Computed values

Calculations on the (10-10) surface of IrAuSn2 in P-3m1 with learned potential, on a structure that it relaxed and DFT didn't yield an adsorption energy of CO by a learned potential, on a structure that it relaxed and DFT didn't of -1.14 eV.
Calculations on a (010)-oriented surface of orthorhombic SnRu₃ in Cmcm with learned potential, on a structure that it relaxed and DFT didn't yield an adsorption energy of CO by a learned potential, on a structure that it relaxed and DFT didn't of -0.73 eV.
Calculations on a (001)-oriented surface of monoclinic GaRu₃ in C2/m with learned potential, on a structure that it relaxed and DFT didn't yield an adsorption energy of CO by a learned potential, on a structure that it relaxed and DFT didn't of -0.95 eV.
Calculations on a (100)-oriented surface of cubic Al₂IrMg in Fm3̄m with learned potential, on a structure that it relaxed and DFT didn't yield an adsorption energy of CO by a learned potential, on a structure that it relaxed and DFT didn't of -0.78 eV.
Calculations on the (10-10) surface of Pt2Sn3 in P63/mmc with learned potential, on a structure that it relaxed and DFT didn't yield an adsorption energy of CO by a learned potential, on a structure that it relaxed and DFT didn't of -0.50 eV.
Calculations on a (112̄1)-oriented surface of hexagonal GaCoTi in P6̄2m with learned potential, on a structure that it relaxed and DFT didn't yield an adsorption energy of CO by a learned potential, on a structure that it relaxed and DFT didn't of -1.84 eV.
With learned potential, on a structure that it relaxed and DFT didn't, we obtain for the (100) surface of Ti3WC4 in Pm-3m an adsorption energy of CO by a learned potential, on a structure that it relaxed and DFT didn't of -0.67 eV.